[LAK on r²SCAN geometries] amorphous InGaZnO_x (In/Ga/Zn molar ratio 3/1/1), In atom (neighbours O at 2.08, 2.08, 2.10, 2.18 and 2.34 Å; nearest metal Zn at 3.13 Å; 4.15 Å from the defect) at an O vacancy holding one H (charge 0; as H on metal; the missing O was bonded to 2 In and 2 Zn; nearest metals Zn at 1.8 Å, In at 2.1 Å, Zn at 2.5 Å, In at 2.5 Å and Zn at 3.7 Å) (remark: a learned potential made the glass; it may ionize in a larger cell; this form is never the stable one in HSE06): s-orbital spin population in the atom's PAW sphere = 0.004 electrons, p-projected spin density integrated over the atomic PAW sphere = 0.001 electrons, atomic d spin population ρd within the PAW radius = 0.000 electrons
[r²SCAN+rVV10] Si on Ge's site in free-standing monolayer GeSe (puckered) (remark: not checked against measurements): formation energy when neutral (from diamond-structure Si and diamond-structure Ge) = 0.49 eV
[r²SCAN+rVV10] antipolar orthorhombic (Pbca) ZrO2 with N on 3.12% of the anion sites and Cl on 3.12% of the anion sites, supercell of Zr32O60N2Cl2, σij = 0 for all components: effective coordination number (ECN) of Zr = 6.7, average bond length lav of Zr = 2.156 angstrom, effective coordination number (ECN) of O = 3.4, average bond length lav of O = 2.154 angstrom, effective coordination number (ECN) of N = 3.9, average bond length lav of N = 2.119 angstrom
[r²SCAN+rVV10] GaN(0001), with OH on three in four of the top Ga atoms and H2O on the rest, C atom (in C5H16NSi, which has no bond to the surface; bonded to 3 H and N; one of 2 alike) of reacted SiMe3(NMe2) (turned into C5H16NSi (with H from the slab, with no bond to the surface)), coverage 0.95 per nm² (remark: the slab has an unscreened polarization field; the surface is metastable, as it has a lower form; other products may be lower): C–H bond length = 1.09 angstrom, C–N bond length = 1.49 angstrom, height above the topmost non-hydrogen atom of the adsorbate-free surface = 2.6 angstrom
[a mean-field microkinetic model on rev-vdW-DF2 (worse than guessing on published processes)] thermal ALD of Cu on Cu(111) from Cu(hfac)(cod), then SiH(CH3)3, doses: 10 Pa for 2 s then 100 Pa for 10 s, with 5 s purges, cod: 1,5-cyclooctadiene, hfac: hexafluoroacetylacetonate (remark: this model missed its lab check; the precursor already loosens a ligand as it lands; the model has no sink for the precursor's carbon, so any that stays limits growth; the precursor may go on decomposing, so the real window may end far lower): lower bound of the atomic layer deposition temperature window, scanned over 50–400 °C = 75 °C
[HSE06 ΔSCF on r²SCAN geometries] m-zirconia, niobium atom occupying a zirconium lattice site complexed with a gallium atom occupying a zirconium lattice site (Nb(Zr)–Ga(Zr)), charge 0, atom: Ga with 6 O at 1.92 to 2.21 Å, part of the defect (remark: such values missed their lab check, which had only other elements): Ga 2p core-level binding energy shift relative to substitutional Ga on the Zr site in charge state -1 = 0.13 eV
[r²SCAN+rVV10 on rescaled r²SCAN geometries] CoAl (space group Pm-3m), Br migration by the interstitial mechanism (remark: not checked against measurements; run without spin, though r2SCAN would give the crystal moments; the small cell strains the interstitial, raising its energy; the small cell strains the saddle, raising its energy): activation barrier for 3D migration neglecting zero-point vibrational energy = 0.50 eV, ZPE-corrected 3D migration barrier (ZPE from r2SCAN) = 0.49 eV
[DFT-PBEsol] bare (110)-oriented Mo, band of the antisymmetric C-H stretch of CH3 bonded to O (2 modes per cell) at the reacting site before the step OMe* → O* + CH3* (earlier: OMe is adsorbed alone), lateral cell size 1.1 nm²: mean bond length ⟨r⟩ of the stretching bonds = 1.103 angstrom